{"formula": "quartz (silicon(IV) oxide)", "sg": "P3221, no. 154", "case": "N-Al pair (N_O–Al_Si), most stable geometry for each charge state", "xc": "DD-r2SCAN", "remark": "depends on the cell's size; its two charges lie on unlike sites or axes; not checked against measurements", "pressure coefficient of the energy separation from the VBM up to the (+1/0) level [meV/GPa]": 129, "pressure coefficient of EC − ε(+1/0) [meV/GPa]": 0}